DFT results

Compound, Space group, System, Method, Result
HfMo₂Se₅Te, -, isolated sheet, DFT-PBEsol, "⟨d_NN⟩ 2.563 Å; distance between the outermost atomic planes 3.564 Å; unit cell dimension a 3.395 Å; unit cell dimension b 18.23 Å; ⟨d_NN⟩ (Mo site, 6-fold coordination) 2.603 Å"
tetragonal iron, I4/mmm, "-1.5% biaxial strain in the (001) plane, other dimensions held", DFT-PBE, ⟨d_NN⟩ 2.394 Å; shortest bond length from Fe to its first coordination sphere 2.394 Å; longest Fe bond length in the first coordination shell 2.508 Å
VSSe, -, "isolated sheet, +1% biaxial strain in its plane", DFT-PBE, ⟨d_NN⟩ 2.424 Å; distance between the outermost atomic planes 3.077 Å; shortest bond length from V to its first coordination sphere 2.375 Å; longest V bond length in the first coordination shell 2.522 Å
HfTiO4, P-421m, "+1% uniaxial strain along [100], other dimensions held", DFT-PBE, ⟨d_NN⟩ 1.987 Å; shortest bond length from O to its first coordination sphere 1.947 Å; longest O bond length in the first coordination shell 2.098 Å
orthorhombic BaSnSTe, Pmm2, on the lattice of BaNiSTe, DFT-PBEsol, "⟨d_NN⟩ 2.648 Å; ⟨d_NN⟩ (Sn site, 5-fold coordination) 2.673 Å"
rhombohedral ordered SnS₁.₇₅Se₀.₂₅, R3m, "+2% uniaxial strain along [0001], other dimensions held", DFT-PBE, ⟨d_NN⟩ 2.622 Å; shortest bond length from S to its first coordination sphere 2.609 Å; longest S bond length in the first coordination shell 2.623 Å
trigonal ordered ZnS₀.₅Se₀.₅, P3m1, "+2% biaxial strain in the (0001) plane, other dimensions held", DFT-PBE, ⟨d_NN⟩ 2.418 Å; shortest bond length from Zn to its first coordination sphere 2.370 Å; longest Zn bond length in the first coordination shell 2.502 Å
rhombohedral Zr₂WSiO₈, R3m, "+2.25% uniaxial strain along [0001], other dimensions held", DFT-r2SCAN, ⟨d_NN⟩ 1.791 Å; shortest bond length from Zr to its first coordination sphere 1.979 Å; longest Zr bond length in the first coordination shell 2.013 Å
magnesia, -, isolated sheet, DFT-PBEsol, "⟨d_NN⟩ 2.037 Å; distance between the outermost atomic planes 2.211 Å; unit cell dimension a 2.880 Å; ⟨d_NN⟩ (Mg site, 3-fold coordination) 2.037 Å"
monoclinic MoTi₂Se₆, C2/m, on the lattice of MoSn2Se6, rVV10, "⟨d_NN⟩ 2.632 Å; ⟨d_NN⟩ (Ti site, 6-fold coordination) 2.657 Å"
Cd3Ga2SnO8, Cm, "+2.4% biaxial strain in the (001) plane, other dimensions held", DFT (LDA), ⟨d_NN⟩ 2.039 Å; shortest bond length from Cd to its first coordination sphere 2.157 Å; longest Cd bond length in the first coordination shell 2.823 Å
triclinic ordered CdSnS₁.₅Se₀.₅, P1, on the lattice of Pb2Sn2S3Se, DFT-PBEsol, "⟨d_NN⟩ 2.621 Å; ⟨d_NN⟩ (Cd site, 6-fold coordination) 2.899 Å"